Simulation summary

According to rev-vdW-DF2, Mo(cyclo[CCHCHCHCH])(CO)2(NO) adsorbed on Mo(110) (remark: a ligand is bound by another atom than usual; some starts fell apart, so it may be short-lived) has a longest Mo-O bond length within the adsorbate of 2.21 Å, a longest C-O bond length within the adsorbate of 1.33 Å and a N-O bond length within the adsorbate of 1.43 Å. At the rev-vdW-DF2 level, MoO(OH)Br2 adspecies on the Si termination of Mo3Si(110) shows a longest Mo-O bond length within the adsorbate of 2.18 Å and a O-H bond length within the adsorbate of 0.99 Å. According to rev-vdW-DF2, surface-bound MoO2(NH3)Br2 on (001)-oriented, Mo/N-terminated beta-phase Mo2N has a longest Mo-O bond length within the adsorbate of 1.88 Å.